Simulation summary

r²SCAN gives ZnTh2 (I4/mcm, #140) an unscreened Drude plasma energy of 4.31 eV, a smallest eigenvalue of the unscreened plasma frequency tensor of 3.88 eV, a lowest plasmon excitation energy of 13.62 eV, a plasmonic quality factor −ε1/ε2 at 633 nm of 0.83, a total solar absorptance of an opaque surface of 24 % and a visible light transmittance of a 10 nm film of 14 %.

r²SCAN gives Ga2Au4MgLa (R-3m, #166) an unscreened Drude plasma energy of 5.32 eV, a smallest eigenvalue of the unscreened plasma frequency tensor of 3.56 eV, a lowest plasmon excitation energy of 12.01 eV, a plasmonic quality factor −ε1/ε2 at 633 nm of 0.63, a total solar absorptance of an opaque surface of 30 % and a visible light transmittance of a 10 nm film of 27 %.